| Compound | Case | Theory | Remark | Result |
|---|---|---|---|---|
| S_Al in NiAl(100) (Al termination, depth 2.9 Å) | - | rev-vdW-DF2 | this method missed its lab check on pure metals; the clean slab may be magnetic; run without spin, though it may be magnetic | substitution energy (S taken from gaseous H2S minus H2, Al returned to solid Al) 1.74 eV |
| P substituted at the W position in non-crystalline Ta40W35Si25 | average over sites | DFT-r2SCAN | not checked against measurements; a learned potential made the glass; only 2 sites gave a value | substitution energy (against bulk P and bulk W) -0.45 eV |
| single Br-for-Ru substitution 2.1 Å under the mixed Al–Ru termination of RuAl(110) | - | r2SCAN+rVV10 on rescaled rev-vdW-DF2 geometries | the same calculation in rev-vdW-DF2 missed its lab check on pure metals; the slab may have a lower magnetic state | substitution energy (Br taken from gaseous HBr minus ½ H2, Ru returned to solid Ru) 3.53 eV; segregation energy (from the like site 4.2 Å deep, negative if this site is favored) -0.30 eV |
| Sb substituting for one Mo atom at a depth of 4.6 Å in Mo(100) | - | RPBE on rescaled rev-vdW-DF2 geometries | the same calculation in rev-vdW-DF2 missed its lab check on pure metals | substitution energy (Sb taken from gaseous SbH3 minus 3/2 H2, Mo returned to solid Mo) 0.20 eV |
| Mg substituted at the W position in non-crystalline WSi2 | average over sites | PBEsol on r2SCAN geometries | not checked against measurements; a learned potential made the glass | substitution energy (against bulk Mg and bulk W) 1.29 eV |
| Sc substituting for one Ru atom at a depth of 0.7 Å in Ru(10-10) | - | rev-vdW-DF2 | this method missed its lab check on pure metals | substitution energy (Sc taken from solid Sc, Ru returned to solid Ru) -1.44 eV; segregation energy (from the like site 4.6 Å deep, negative if this site is favored) -1.09 eV |
| Co/Si-terminated CoSi2(110) with one Si atom in the outermost plane replaced by Ga | - | BEEF-vdW on rescaled rev-vdW-DF2 geometries | the same calculation in rev-vdW-DF2 missed its lab check on pure metals | substitution energy (Ga taken from gaseous GaH3 minus 3/2 H2, Si returned to solid Si) -1.33 eV; segregation energy (from the like site 3.8 Å deep, negative if this site is favored) -0.60 eV |
| Sc in place of one Ti atom 4.5 Å below the Ti(0001) surface | - | BEEF-vdW on rescaled rev-vdW-DF2 geometries | the same calculation in rev-vdW-DF2 missed its lab check on pure metals; magnetic, but relaxed without spin | substitution energy (Sc taken from solid Sc, Ti returned to solid Ti) 0.20 eV |
| Si on Ru's site in amorphous Ru72B28 | mean over sites | DFT-r2SCAN | not checked against measurements; a learned potential made the glass | substitution energy (against bulk Si and bulk Ru) -0.88 eV |
| In in place of one Si atom 3.3 Å below the Ni/Si-terminated NiSi(010) surface | axes b < a < c | BEEF-vdW on rescaled rev-vdW-DF2 geometries | the same calculation in rev-vdW-DF2 missed its lab check on pure metals | substitution energy (In taken from gaseous InH3 minus 3/2 H2, Si returned to solid Si) -0.69 eV; segregation energy (from the like site 5.0 Å deep, negative if this site is favored) -0.15 eV |
| B substituted at the Ti position in non-crystalline Ti42Si8N50 | average over sites | PBEsol on r2SCAN geometries | not checked against measurements; a learned potential made the glass | substitution energy (against bulk B and bulk Ti) 2.76 eV |
| Si substituted for one Ti atom 0.2 Å below the TiN(100) surface | - | rev-vdW-DF2 | this method missed its lab check on pure metals | substitution energy (Si taken from solid Si, Ti returned to solid Ti) 3.57 eV |
| B substituted at the Ni position in non-crystalline Ni60Nb40 | average over sites | RPBE on r2SCAN geometries | not checked against measurements; a learned potential made the glass; only 2 sites gave a value | substitution energy (against bulk B and bulk Ni) -0.11 eV |
| Nb on Ti's site in amorphous TiB2 | mean over sites | RPBE on r2SCAN geometries | not checked against measurements; a learned potential made the glass | substitution energy (against bulk Nb and bulk Ti) 0.47 eV |
| Hf in place of one Mo atom 4.6 Å below the Mo/Si-terminated tetragonal MoSi2(110) surface | - | rev-vdW-DF2 | this method missed its lab check on pure metals | substitution energy (Hf taken from solid Hf, Mo returned to solid Mo) 0.91 eV |
| Sb substituted at the W position in non-crystalline W39Si23N38 | average over sites | RPBE on r2SCAN geometries | not checked against measurements; a learned potential made the glass | substitution energy (against bulk Sb and bulk W) 1.72 eV |
| Ir-doped stepped Rh(211) (one dopant atom on the Rh site 4.5 Å below the surface) | - | RPBE on rescaled rev-vdW-DF2 geometries | the same calculation in rev-vdW-DF2 missed its lab check on pure metals | substitution energy (Ir taken from solid Ir, Rh returned to solid Rh) -0.07 eV |
| Sc in place of one Ta atom 3.3 Å below the Si-terminated TaSi2(10-12) surface | - | BEEF-vdW on rescaled rev-vdW-DF2 geometries | the same calculation in rev-vdW-DF2 missed its lab check on pure metals | substitution energy (Sc taken from solid Sc, Ta returned to solid Ta) 0.30 eV; segregation energy (from the like site 4.2 Å deep, negative if this site is favored) -0.18 eV |
| one tantalum atom incorporated substitutionally on the silicon sublattice of TiSi2 (C54 phase) 2.8 Å below the Si/Ti-terminated (131) surface | lattice parameters a < b < c | r2SCAN+rVV10 on rescaled rev-vdW-DF2 geometries | the same calculation in rev-vdW-DF2 missed its lab check on pure metals | substitution energy (Ta taken from solid Ta, Si returned to solid Si) 1.19 eV; segregation energy (from the like site 4.6 Å deep, negative if this site is favored) -0.38 eV |
| Zr substituted at the Ti position in non-crystalline Ru50Ti50 | average over sites | RPBE on r2SCAN geometries | not checked against measurements; a learned potential made the glass; only 1 site gave a value | substitution energy (against bulk Zr and bulk Ti) 0.44 eV |
| Ge substituted at the Ta position in non-crystalline Ta39Al14N47 | average over sites | RPBE on r2SCAN geometries | not checked against measurements; a learned potential made the glass | substitution energy (against bulk Ge and bulk Ta) 2.28 eV |
| one Rh atom in Pd(111) (substitutional site, top surface layer) | - | BEEF-vdW on rescaled rev-vdW-DF2 geometries | the same calculation in rev-vdW-DF2 missed its lab check on pure metals | substitution energy (Rh taken from solid Rh, Pd returned to solid Pd) 0.60 eV; segregation energy (from the like site 4.5 Å deep, negative if this site is favored) 0.31 eV |
| Ir_Si defect 3.4 Å beneath the Si/Ti-terminated (210) surface of TiSi | setting with a > c > b | r2SCAN+rVV10 on rescaled rev-vdW-DF2 geometries | the same calculation in rev-vdW-DF2 missed its lab check on pure metals | substitution energy (Ir taken from solid Ir, Si returned to solid Si) 0.53 eV; segregation energy (from the like site 5.0 Å deep, negative if this site is favored) -0.17 eV |
| Sn substituted at the Ni position in non-crystalline Ni55W45 | average over sites | RPBE on r2SCAN geometries | not checked against measurements; a learned potential made the glass | substitution energy (against bulk Sn and bulk Ni) 0.95 eV |
| ferromagnetic Ni(111) with one Ni atom at a depth of 4.0 Å replaced by Mg | - | BEEF-vdW on rescaled rev-vdW-DF2 geometries | the same calculation in rev-vdW-DF2 missed its lab check on pure metals | substitution energy (Mg taken from solid Mg, Ni returned to ferromagnetic solid Ni) -0.15 eV |
| Ta substituted at the Ni position in non-crystalline Ni50Ta50 | average over sites | PBEsol on r2SCAN geometries | not checked against measurements; a learned potential made the glass; only 2 sites gave a value | substitution energy (against bulk Ta and bulk Ni) 1.07 eV |
| Sc in place of one Pt atom 4.6 Å below the Pt(111) surface | - | BEEF-vdW on rescaled rev-vdW-DF2 geometries | the same calculation in rev-vdW-DF2 missed its lab check on pure metals | substitution energy (Sc taken from solid Sc, Pt returned to solid Pt) -4.20 eV |
| Pd substituted at the Ti position in non-crystalline TiB2 | average over sites | RPBE on r2SCAN geometries | not checked against measurements; a learned potential made the glass | substitution energy (against bulk Pd and bulk Ti) 1.71 eV |
| Ta substituted at the Ti position in non-crystalline Ti38B25N37 | average over sites | RPBE on r2SCAN geometries | not checked against measurements; a learned potential made the glass | substitution energy (against bulk Ta and bulk Ti) 1.07 eV |
| Bi on Ru's site in amorphous Ru50Ta50 | mean over sites | PBEsol on r2SCAN geometries | not checked against measurements; a learned potential made the glass; only 2 sites gave a value | substitution energy (against bulk Bi and bulk Ru) 1.91 eV |
| substitutional Rh at a top-layer Si site of the Si/Ti-terminated Ti5Si3(0001) surface | - | rev-vdW-DF2 | this method missed its lab check on pure metals | substitution energy (Rh taken from solid Rh, Si returned to solid Si) 0.64 eV; segregation energy (from the like site 5.1 Å deep, negative if this site is favored) -0.47 eV |
| Ir_Al in Al3Ti(110) (Al termination, depth 1.1 Å) | - | rev-vdW-DF2 | this method missed its lab check on pure metals | substitution energy (Ir taken from solid Ir, Al returned to solid Al) -0.51 eV; segregation energy (from the like site 4.0 Å deep, negative if this site is favored) -0.79 eV |